DFT results

Task: estimate the HSE06 result for ordered Hg0.5Mg0.5Se (space group Pmc21) (ε_biax = +1.2% in the (001) plane).
Answer: calculated direct gap Eg,dir 1.560 eV, E_strained − E_unstrained 2.091 meV atom⁻¹ and average in-plane normal stress (+ tensile, − compressive) 0.992 GPa

Q: What does HSE06 give for Cs3RbLi2P2 (space group Pm)?
A: The calculated direct gap Eg,dir is 1.601 eV.